First-principles data

We ran PBEsol on BaAgAsTe3 (space group P21/m) and found that its G$_{H}$ is 17.04 GPa, its E$_{VRH}$ is 43.61 GPa, its ν (Hill average) is 0.280, its polycrystalline P-wave velocity is 2.924 km/s and its polycrystalline transverse sound velocity is 1.616 km/s.

We ran PBEsol on MgAg$_{2}$SnSe$_{4}$ (magnesium silver tin selenide) (space group I$\bar{4}$2m, tetragonal) and found that its G$_{H}$ is 12.73 GPa, its E$_{VRH}$ is 35.29 GPa, its elastic stiffness constant C$_{11}$ is 59.99 GPa and its elastic stiffness constant C$_{12}$ is 47.67 GPa.

When ordered AgInTe$_{0.5}$Se$_{1.5}$ (space group C2, monoclinic) is calculated with PBEsol, the G$_{H}$ is 14.27 GPa, the E$_{VRH}$ is 39.15 GPa, the maximum zone-centre phonon frequency ω$_{max}$ of the modelled cell is 200.0 cm-1, the energy of mixing ΔE$_{mix}$ (reference states: AgInTe$_{2}$ and AgInSe$_{2}$, both in space group I$\bar{4}$2d) is 6.218 meV per atom, the ν (Hill average) is 0.372 and the polycrystalline P-wave velocity is 3.454 km/s.

When ordered CdS$_{0.6}$Te$_{0.4}$ (space group R3m, rhombohedral) is calculated with Stillinger-Weber (force field), the G$_{H}$ is 27.92 GPa, the E$_{VRH}$ is 70.80 GPa, the elastic stiffness constant C$_{11}$ is 86.48 GPa, the elastic stiffness constant C$_{12}$ is 31.16 GPa, the elastic stiffness constant C$_{13}$ is 30.81 GPa and the elastic stiffness constant C$_{33}$ is 99.64 GPa.

We ran SevenNet-l3i5 (machine-learned potential) on LaIrRhSb$_{2}$ (lanthanum iridium rhodium antimonide) (space group P4/nmm, tetragonal) and found that its G$_{H}$ is 11.76 GPa, its E$_{VRH}$ is 34.06 GPa, its elastic stiffness constant C$_{11}$ is 137.3 GPa, its elastic stiffness constant C$_{12}$ is 86.18 GPa, its elastic stiffness constant C$_{13}$ is 100.0 GPa and its elastic stiffness constant C$_{33}$ is 144.1 GPa.

When PuZnGa intermetallic (space group Imma, orthorhombic) is calculated with PET-OMat-S (machine-learned potential), the G$_{H}$ is 27.75 GPa, the E$_{VRH}$ is 73.32 GPa, the maximum zone-centre phonon frequency ω$_{max}$ of the modelled cell is 222.5 cm-1, the energy of mixing ΔE$_{mix}$ (reference states: PuZn$_{2}$ and PuGa$_{2}$, both in space group Fd$\bar{3}$m) is -33.13 meV per atom, the ν (Hill average) is 0.321 and the polycrystalline P-wave velocity is 3.108 km/s.

In experiments on Sb (R-3m), the shear modulus is 20 GPa (trigonal), the Young's modulus is 80 GPa (293 K), the Poisson's ratio is 0.25 (α-As type), the longitudinal speed of sound is 3140 m/s (rhombohedral, 293 K), the transverse speed of sound is 1.73 km/s (293 K) and the Debye temperature is 220 K (calorimetric). When rhombohedral Sb (space group R-3m) is calculated with PBEsol (remark: doubtful), the G$_{H}$ is 28.05 GPa, the E$_{VRH}$ is 68.85 GPa, the ν (Hill average) is 0.227, the polycrystalline P-wave velocity is 3.434 km/s, the polycrystalline transverse sound velocity is 2.040 km/s and the Debye characteristic temperature from elastic data is 216.4 K.

We ran PET-MAD-S 1.6 (machine-learned potential) on ScPt2In (space group P4/mmm) and found that its G$_{H}$ is 32.43 GPa, its E$_{VRH}$ is 90.04 GPa, its elastic stiffness constant C$_{11}$ is 153.4 GPa, its elastic stiffness constant C$_{12}$ is 137.9 GPa, its elastic stiffness constant C$_{13}$ is 114.4 GPa and its elastic stiffness constant C$_{33}$ is 167.7 GPa.

We ran PET-MAD-S 1.6 (machine-learned potential) on IrPt$_{3}$Sb$_{8}$ (iridium platinum antimonide) (space group R$\bar{3}$, rhombohedral) and found that its G$_{H}$ is 56.74 GPa, its E$_{VRH}$ is 145.1 GPa, its elastic stiffness constant C$_{11}$ is 182.3 GPa, its elastic stiffness constant C$_{12}$ is 70.13 GPa, its elastic stiffness constant C$_{13}$ is 74.98 GPa and its elastic stiffness constant C$_{33}$ is 178.1 GPa.

We ran PBEsol on In$_{3}$BNP$_{3}$ (space group Cm, monoclinic) and found that its G$_{H}$ is 45.65 GPa, its E$_{VRH}$ is 117.9 GPa, its maximum zone-centre phonon frequency ω$_{max}$ of the modelled cell is 871.6 cm-1, its ν (Hill average) is 0.291, its polycrystalline P-wave velocity is 5.471 km/s and its polycrystalline transverse sound velocity is 2.969 km/s.

When Co3NiCu3 (space group R3m) is calculated with EAM (force field), the G$_{H}$ is 62.82 GPa, the E$_{VRH}$ is 164.8 GPa, the elastic stiffness constant C$_{11}$ is 260.2 GPa, the elastic stiffness constant C$_{12}$ is 106.0 GPa, the elastic stiffness constant C$_{13}$ is 78.74 GPa and the elastic stiffness constant C$_{33}$ is 266.8 GPa.

When Ba$_{2}$SrO$_{3}$ (barium strontium oxide) (space group Immm, orthorhombic) is calculated with rigid-ion Morse (force field), the G$_{H}$ is 32.39 GPa, the E$_{VRH}$ is 82.73 GPa, the ν (Hill average) is 0.277, the polycrystalline P-wave velocity is 4.248 km/s, the polycrystalline transverse sound velocity is 2.359 km/s and the Debye characteristic temperature from elastic data is 290.6 K.